Simulation summary

triclinic HfGeSi₂N₄O₂ in P1 | MACE-MPA-0 (machine-learned potential) | Hill-averaged shear modulus G_H: 45.61 GPa | Young's modulus (Voigt–Reuss–Hill average): 117.3 GPa | frequency of the highest optical mode at Γ in the computed cell: 905.1 1/cm | formation energy referenced to the Cc phases of GeSiN₂O and HfSiN₂O: 30.47 meV atom⁻¹ | Voigt-Reuss-Hill Poisson ratio ν_VRH: 0.286 | polycrystalline longitudinal sound velocity: 5.722 km/s
luzonite-type In₀.₂₅Ga₀.₇₅P | PBE | Hill-averaged shear modulus G_H: 44.34 GPa | Young's modulus (Voigt–Reuss–Hill average): 110.1 GPa | formation energy referenced to the F4̄3m phases of InP and GaP: 21.61 meV atom⁻¹ | Voigt-Reuss-Hill Poisson ratio ν_VRH: 0.242 | H_V (empirical estimate): 6.695 GPa | polycrystalline longitudinal sound velocity: 5.573 km/s